TiPdAl (space group P63/mmc) (+2% biaxial strain in the (0001) plane) was studied in EAM (force field), where its E$_{strained}$ − E$_{unstrained}$ equals 8.065 meV atom⁻¹ and its mean in-plane stress (negative in compression) equals 3.758 GPa.